Simulation summary

formula; system; functional; shortest bond length between an Ge atom of the adsorbate and an Rh atom of the surface [Å]
GeH4/Rh(111), clean surface; coverage 1.01 per nm², reacted: split into GeH (on Rh) and 3 × H (on Rh), 3 Ge-H bonds opened; rev-vdW-DF2; 2.39